Co24OS32 (space group No. 8), spin polarization neglected by r2SCAN meta-GGA => calculated band gap 0.00 eV
Gd3Mg3In2Pb (space group P-62m) by r2SCAN+rVV10 => calculated band gap 0.00 eV
HfN2Zn (space group No. 33) by r2SCAN meta-GGA => calculated band gap 2.95 eV
ordered MgSe0.5S0.5 (space group No. 115) by HSE06 hybrid DFT => calculated band gap 3.81 eV
As2S4Sr (space group No. 1) by HSE06 hybrid DFT => calculated band gap 2.09 eV
LiMnO6Si2 (space group No. 2) by r2SCAN+U => calculated band gap 1.41 eV
Cu2HfRh (space group No. 139) by r2SCAN meta-GGA => calculated band gap 0.00 eV
CoSbSe (space group No. 10) by r2SCAN meta-GGA => calculated band gap 0.00 eV
perovskite GaLuO3 by HSE06 hybrid DFT => calculated band gap 5.72 eV
O6RhSr4 (space group No. 167) by HSE06 hybrid DFT => calculated band gap 1.47 eV
Ca2O7Si2Zn (space group No. 113) by G0W0 with spin-orbit coupling => calculated band gap 7.25 eV
CuF4Pb (space group No. 140) by DFT (PBEsol) => calculated band gap 0.92 eV
rhombohedral GaLaO3 by HSE06 hybrid DFT => calculated band gap 5.59 eV [measured: GaLaO3 (orthorhombic perovskite, Pnma): band gap 4.4 eV]
Au2BaBi2 (space group No. 11) by HSE06 hybrid DFT => calculated band gap 0.00 eV
Ge3S2Te (space group No. 156) by HSE06 hybrid DFT => calculated band gap 0.79 eV
CuAu-ordered GaSb0.5As0.5 (space group No. 115) by G0W0 with spin-orbit coupling => calculated band gap 0.51 eV [measured: GaSb0.5As0.5 (alloy, F-43m): band gap 0.81 eV]
AlInSrTe4 (space group No. 125) by r2SCAN meta-GGA => calculated band gap 1.15 eV
AgAs2In3Te2 (space group No. 115) by HSE06+D3 => calculated band gap 0.56 eV
RbSb (space group No. 14) by G0W0 with spin-orbit coupling => calculated band gap 1.49 eV [measured: RbSb (P212121): band gap 0.88 eV]
BKN2Na2 (space group No. 139) by r2SCAN meta-GGA => calculated band gap 2.51 eV
Cd2SnGeP4 (space group I-4) by r2SCANh => calculated band gap 1.53 eV
OsGe (space group P213) by HSE06 hybrid DFT => calculated band gap 0.94 eV
RaLaAlO4 (space group P212121) by DD-RSH-CAM with spin-orbit coupling => calculated band gap 7.12 eV
CrO48Si23 (space group No. 1) by HSE06 hybrid DFT => calculated band gap 4.19 eV